Simulation summary

When C₆H₁₀N₄O₈S₂Zn in P1̄ is calculated with r²SCAN+rVV10, the bulk over shear modulus is 2.19, the longitudinal sound speed is 4.90 km/s, the transverse sound speed is 2.61 km/s, the mean sound speed is 2.91 km/s, the Debye temperature is 407 K and the minimum lattice thermal conductivity is 1.2 W/(m K). When Ca6AgIn2 in P42/mnm is calculated with DFT-r2SCAN (remark: metallic, and in good metals electrons carry most of the heat), the bulk over shear modulus is 1.45, the longitudinal sound speed is 4.12 km/s, the transverse sound speed is 2.47 km/s, the mean sound speed is 2.73 km/s, the Debye temperature is 258 K and the minimum lattice thermal conductivity is 0.51 W/(m K).